Within vdW-DF-cx, TiSn2S4Se2 in No. 164 (remark: doubtful: it includes the strain energy of another functional's geometry) is found to have a formation energy per atom of -0.83 eV/atom.

In3Al2N2As3 in No. 160 was studied in PBEsol, where its formation energy per atom equals -0.13 eV/atom.

Within HSE06, Sr2Rh3Sn in No. 166 is found to have a formation energy per atom of -0.58 eV/atom.

ZnRh2In in No. 225 was studied in PBEsol, where its formation energy per atom equals -0.43 eV/atom.

Sc6Bi2SbS3 in C2/m was studied in PBEsol, where its formation energy per atom equals -1.37 eV/atom.

Within PET-OMAD-S (machine-learned potential), LaScP2 in No. 166 is found to have a formation energy per atom of -1.44 eV/atom.

Within r2SCAN, YPO2S in No. 156 is found to have a formation energy per atom of -1.88 eV/atom.

NbSe4 in No. 124 was studied in MACE-MPA-0 (machine-learned potential), where its formation energy per atom equals -0.54 eV/atom.

FeGa in No. 63 was studied in r2SCAN+rVV10 (remark: not the ground state), where its formation energy per atom equals 0.04 eV/atom.

Within LDA, PdAuNiSn2 in No. 156 is found to have a formation energy per atom of -0.22 eV/atom.

Nb2HgCl6 in No. 12 was studied in rVV10, where its formation energy per atom equals -1.24 eV/atom.

Ti4Pt3NiGe4 in No. 160 was studied in AM05 (remark: doubtful: it includes the strain energy of another functional's geometry), where its formation energy per atom equals -0.82 eV/atom.

SrHgAsI in No. 166 was studied in r2SCAN+rVV10 (remark: doubtful: it includes the strain energy of another functional's geometry), where its formation energy per atom equals -1.13 eV/atom.

Within PBEsol, PtAlSn in No. 216 is found to have a formation energy per atom of -0.67 eV/atom.

SrCdS2O8 in P-3m1 was studied in PBEsol, where its formation energy per atom equals -1.86 eV/atom.

Within vdW-DF3-opt1, NbAgGa2 in P4/mmm is found to have a formation energy per atom of -0.19 eV/atom.

Within SevenNet-l3i5 (machine-learned potential), Ti2AgPtGa2 in No. 187 is found to have a formation energy per atom of -0.54 eV/atom.

Within SevenNet-l3i5 (machine-learned potential), Ir5Pt in No. 123 is found to have a formation energy per atom of 0.01 eV/atom.

ordered Cd0.5Hg0.5O in No. 122 was studied in LDA (remark: doubtful: it includes the strain energy of another functional's geometry), where its formation energy per atom equals -0.80 eV/atom.

Sn2PbS2I2 in No. 12 was studied in PBEsol, where its formation energy per atom equals -0.59 eV/atom.

GaAl2BN4 in R3m was studied in PBEsol, where its formation energy per atom equals -0.95 eV/atom.

Within PBEsol, ordered Ge0.75Si0.25 in No. 12 is found to have a formation energy per atom of 0.01 eV/atom.

Within HSE06, Li4NF in No. 166 is found to have a formation energy per atom of -1.20 eV/atom.

Within PBEsol+D3(BJ), In4N3P in No. 6 (remark: doubtful: it includes the strain energy of another functional's geometry) is found to have a formation energy per atom of 0.03 eV/atom.

Within HSE06, SnPtGe in No. 216 (remark: doubtful: it includes the strain energy of another functional's geometry) is found to have a formation energy per atom of -0.41 eV/atom.

HP3-silicon disulfide was studied in LDA, where its formation energy per atom equals -0.75 eV/atom. In experiments on SiS2 (Ibam), the formation enthalpy is -250.6 kJ/mol (298 K).

BeZnSnPbAs4 in I-4 was studied in LDA (remark: doubtful: it includes the strain energy of another functional's geometry), where its formation energy per atom equals -0.07 eV/atom.

Na3AuO in No. 221 was studied in r2SCAN, where its formation energy per atom equals -0.95 eV/atom.

Within vdW-DF-cx, Y2RuZn in No. 123 is found to have a formation energy per atom of -0.40 eV/atom.

W3Mo2Ru in No. 123 was studied in optB88-vdW, where its formation energy per atom equals 0.10 eV/atom.

LaPtAsO in No. 129 was studied in PBEsol, where its formation energy per atom equals -1.89 eV/atom.

ScAgS2 in C2 was studied in rVV10 (remark: doubtful: it includes the strain energy of another functional's geometry), where its formation energy per atom equals -1.33 eV/atom.